Computed values

β-GaSe (space group P63/mmc), temperature: 300, carriers: holes, doping: 19 | r2SCAN meta-GGA | p-type power factor anisotropy at 300 K (AMSET, best-axis peak over worst-axis value at the same doping) 5.4 | hole deformation potential 3.3 eV | electronic dielectric constant supplied to AMSET 6.9